According to transition-state theory on rev-vdW-DF2//r2SCAN+rVV10, the reaction [C4H9O3P]H* + Hf(NMe2)4 → [C4H9O3P]Hf(NMe2)3* + HNMe2 (Hf(NMe2)4 = tetrakis(dimethylamido)hafnium) at a full inhibitor layer of butylphosphonic acid (bound by BuPO3H2 + OH* → PC4H10O3* + H2O; 0.7 per nm²) on amorphous SiO2 with a methylated surface, used as a model of SiOCH, having 2.8 Si-CH3 and 1.4 OH per square nanometer (A = 1.45 nm², P = 10 Pa) (remark: not checked against measurements; one patch of a glass that a learned potential made; the slab may have a lower form; with estimated vibrations) has a Arrhenius activation energy of desorption of the gaseous product (250 °C) of 0.63 eV and a log10 of the rate constant of desorption of the gaseous product in s⁻¹ (250 °C) of 11.6. At the transition-state theory on r2SCAN+rVV10 level, the reaction O-H* + Ru(dmpd)2 → O-Ru(dmpd)* + Hdmpd (Ru(dmpd)2 = bis(2,4-dimethylpentadienyl)ruthenium) on β-Si3N4(0001) with 6.0 OH/nm² and 6.0 NH/nm² (A = 1.50 nm², P = 10 Pa) (remark: not checked against measurements; the slab has a lower form) shows a Arrhenius activation energy of desorption of the gaseous product (250 °C) of 1.26 eV, a log10 of the prefactor of desorption of the gaseous product in s⁻¹ (250 °C) of 20.4 and a log10 of the rate constant of desorption of the gaseous product in s⁻¹ (250 °C) of 8.2. According to transition-state theory on r2SCAN+rVV10, the reaction O-H* + TiCl4 → O-TiCl3* + HCl on amorphous Al2O3 with 7.2 OH per nm² (1.11 nm² cell, gas at 10 Pa) (remark: not checked against measurements; one patch of a glass that a learned potential made; other bonds change too; the slab has a lower form; with estimated vibrations) has a Arrhenius activation energy of desorption of the gaseous product (250 °C) of 0.42 eV, a log10 of the prefactor of desorption of the gaseous product in s⁻¹ (250 °C) of 17.0 and a log10 of the rate constant of desorption of the gaseous product in s⁻¹ (250 °C) of 13.0. At the transition-state theory on r2SCAN+rVV10 level, the reaction O-H* + Ru(EtCp)2 → O-Ru(EtCp)* + EtCpH (Ru(EtCp)2 = bis(ethylcyclopentadienyl)ruthenium) at a full inhibitor layer of ethanol (bound by EtOH + OH* → C2H5O* + H2O; 5.9 per nm²), less one molecule per cell, on a-HfO2 (6.7 OH/nm²) (A = 1.19 nm², P = 10 Pa) (remark: not checked against measurements; one patch of a glass that a learned potential made; with estimated vibrations) shows a Arrhenius activation energy of desorption of the gaseous product (250 °C) of 0.69 eV, a log10 of the prefactor of desorption of the gaseous product in s⁻¹ (250 °C) of 18.7 and a log10 of the rate constant of desorption of the gaseous product in s⁻¹ (250 °C) of 12.1. At the transition-state theory on rev-vdW-DF2//r2SCAN+rVV10 level, the reaction Mo(cht)(CO)3 → Mo(cht)(CO)2* + CO (Mo(cht)(CO)3 = tricarbonyl(cycloheptatriene)molybdenum) on AlN(0001), with NH2 on three in four of the top Al atoms and NH3 on the rest (1.00 nm² cell, gas at 10 Pa) (remark: not checked against measurements; the polar slab has an unscreened field) shows a Arrhenius activation energy of desorption of the gaseous product (250 °C) of 0.10 eV and a log10 of the rate constant of desorption of the gaseous product in s⁻¹ (250 °C) of 12.7. At the transition-state theory on r2SCAN+rVV10 level, the reaction [C2H5O]* + Hf(NMe2)4 → NMe2* + [C2H5O]Hf(NMe2)3 (Hf(NMe2)4 = tetrakis(dimethylamido)hafnium) at a full inhibitor layer of ethanol (bound by EtOH + OH* → C2H5O* + H2O; 4.1 per nm²), less one molecule per cell, on a-TiO2 (4.1 OH/nm²) (A = 1.46 nm², P = 10 Pa) (remark: not checked against measurements; in the adsorbed product the ligand only bridges to the surface; one patch of a glass that a learned potential made; with estimated vibrations) shows a Arrhenius activation energy of desorption of the gaseous product (250 °C) of 1.57 eV, a log10 of the prefactor of desorption of the gaseous product in s⁻¹ (250 °C) of 22.1 and a log10 of the rate constant of desorption of the gaseous product in s⁻¹ (250 °C) of 7.0. According to transition-state theory on ωB97M-V//r2SCAN+rVV10, the reaction O-H* + HfCp(OMe)3 → O-Hf(C5H5)(OMe)2* + MeOH (HfCp(OMe)3 = (cyclopentadienyl)trimethoxohafnium) on amorphous Ta2O5 with 4.7 OH per nm² (1.27 nm² cell, gas at 10 Pa) (remark: not checked against measurements; one patch of a glass that a learned potential made; the slab has a lower form; with estimated vibrations) has a Arrhenius activation energy of desorption of the gaseous product (250 °C) of 1.05 eV and a log10 of the rate constant of desorption of the gaseous product in s⁻¹ (250 °C) of 9.5. According to transition-state theory on optB88-vdW//r2SCAN+rVV10, the reaction [C4H9S]* + MoCp2H2 → H* + [C4H9S]MoH(C5H5)2 (MoCp2H2 = bis(cyclopentadienyl)dihydridomolybdenum) at a full inhibitor layer of butanethiol (bound by BuSH → C4H9S* + ½ H2; 5.6 per nm²), less one molecule per cell, on bare (100) face of TiN (A = 1.78 nm², P = 10 Pa) (remark: not checked against measurements; other bonds change too; the reference layer relaxed to a lower form; with estimated vibrations) has a Arrhenius activation energy of desorption of the gaseous product (250 °C) of 1.31 eV and a log10 of the rate constant of desorption of the gaseous product in s⁻¹ (250 °C) of 6.9. At the transition-state theory on r2SCAN+rVV10 level, the reaction C2H5O* + H2O → EtOH + OH* at a full inhibitor layer of ethanol (bound by EtOH → C2H5O* + ½ H2; 5.7 per nm²) on clean Ru(0001) (A = 1.57 nm², P = 10 Pa) (remark: this method missed its lab check on layers' densities and losses) shows a Arrhenius activation energy of desorption of the gaseous product (250 °C) of 0.88 eV, a log10 of the prefactor of desorption of the gaseous product in s⁻¹ (250 °C) of 18.2 and a log10 of the rate constant of desorption of the gaseous product in s⁻¹ (250 °C) of 9.8. According to transition-state theory on r2SCAN+rVV10, the reaction C4H9S* + H2 → BuSH + H* at a full inhibitor layer of butanethiol (bound by BuSH + OH* → C4H9S* + H2O; 3.0 per nm²) on hydroxylated monoclinic ZrO2(-111) with 4.5 bridging OH nm⁻² (A = 1.33 nm², P = 10 Pa) (remark: this method missed its lab check on layers' densities and losses; the reference surface relaxed to a lower form; the surface rearranged as it relaxed) has a Arrhenius activation energy of desorption of the gaseous product (250 °C) of 1.07 eV, a log10 of the prefactor of desorption of the gaseous product in s⁻¹ (250 °C) of 17.6 and a log10 of the rate constant of desorption of the gaseous product in s⁻¹ (250 °C) of 7.3. According to transition-state theory on optB88-vdW//r2SCAN+rVV10, the reaction O-H* + HfCl4 → O-HfCl3* + HCl on 4H-SiC(0001), with one OH on each top Si atom (0.98 nm² cell, gas at 10 Pa) (remark: not checked against measurements; on the hexagonally stacked one of this polytype's two terraces; with estimated vibrations) has a Arrhenius activation energy of desorption of the gaseous product (250 °C) of 0.34 eV and a log10 of the rate constant of desorption of the gaseous product in s⁻¹ (250 °C) of 11.4. According to transition-state theory on optB88-vdW//r2SCAN+rVV10, the reaction [C6H6N]* + Hf(MeCp)2Me(OMe) → Me* + [C6H6N]Hf(MeCp)2(OMe) (Hf(MeCp)2Me(OMe) = methoxo(methyl)bis(methylcyclopentadienyl)hafnium) at a full inhibitor layer of aniline (bound by aniline → C6H6N* + ½ H2; 5.4 per nm²), less one molecule per cell, on clean Cu(111) (A = 1.48 nm², P = 10 Pa) (remark: not checked against measurements; a surface atom is drawn up, over an unknown barrier; the separated products may be too high; with estimated vibrations) has a Arrhenius activation energy of desorption of the gaseous product (250 °C) of 1.17 eV and a log10 of the rate constant of desorption of the gaseous product in s⁻¹ (250 °C) of 8.4. At the transition-state theory on optB88-vdW//r2SCAN+rVV10 level, the reaction O-H* + HfI4 → O-HfI3* + HI on amorphous MoO3 with 4.1 OH/nm² (model of the native oxide on Mo) (A = 1.46 nm², P = 10 Pa) (remark: not checked against measurements; a structure isn't fully relaxed; one patch of a glass that a learned potential made) shows a Arrhenius activation energy of desorption of the gaseous product (250 °C) of 0.41 eV and a log10 of the rate constant of desorption of the gaseous product in s⁻¹ (250 °C) of 11.2. According to transition-state theory on ωB97M-V//r2SCAN+rVV10, the reaction N-H* + BCl3 → N-BCl2* + HCl on amorphous Si2N2O (1.7 NH2/nm², 3.4 OH/nm², 3.4 NH/nm²) (A = 1.18 nm², P = 10 Pa) (remark: not checked against measurements; its edge-sharing tetrahedra may be unusually reactive; one patch of a glass that a learned potential made; the adsorbed by-product has given its proton to another atom; the slab has a lower form; with estimated vibrations) has a Arrhenius activation energy of desorption of the gaseous product (250 °C) of 0.43 eV and a log10 of the rate constant of desorption of the gaseous product in s⁻¹ (250 °C) of 11.8. At the transition-state theory on rev-vdW-DF2//r2SCAN+rVV10 level, the reaction C3H9OSi* + H* → C3H10OSi at a full inhibitor layer of (dimethylamino)trimethylsilane (bound by SiMe3(NMe2) + H* → SiC3H9* + C2H7N; 2.8 per nm²) on Cu2O(100) model of the Cu native oxide, with 5.6 bridging OH sites per nm² (supercell area of 1.43 nm²) (remark: r2SCAN+rVV10 missed its lab check on layers' densities and losses; with estimated vibrations) shows a Arrhenius activation energy of desorption of the gaseous product (250 °C) of 0.82 eV and a log10 of the rate constant of desorption of the gaseous product in s⁻¹ (250 °C) of 10.3. At the transition-state theory on optB88-vdW//r2SCAN+rVV10 level, the reaction O-H* + Ru(dmpd)2 → O-Ru(dmpd)* + Hdmpd (Ru(dmpd)2 = bis(2,4-dimethylpentadienyl)ruthenium) on amorphous WO3 with 4.1 OH/nm² (model of the native oxide on W) (A = 1.46 nm², P = 10 Pa) (remark: not checked against measurements; one patch of a glass that a learned potential made) shows a Arrhenius activation energy of desorption of the gaseous product (250 °C) of 1.00 eV and a log10 of the rate constant of desorption of the gaseous product in s⁻¹ (250 °C) of 10.3. At the transition-state theory on r2SCAN+rVV10 level, the reaction C6H6N* + H2O → aniline + OH* at a full inhibitor layer of aniline (bound by aniline → C6H6N* + ½ H2; 2.0 per nm²) on clean Co(0001) (A = 1.47 nm², P = 10 Pa) (remark: this method missed its lab check on layers' densities and losses; the reference surface isn't in its lowest form; with estimated vibrations) shows a Arrhenius activation energy of desorption of the gaseous product (250 °C) of 1.27 eV, a log10 of the prefactor of desorption of the gaseous product in s⁻¹ (250 °C) of 19.0 and a log10 of the rate constant of desorption of the gaseous product in s⁻¹ (250 °C) of 6.8.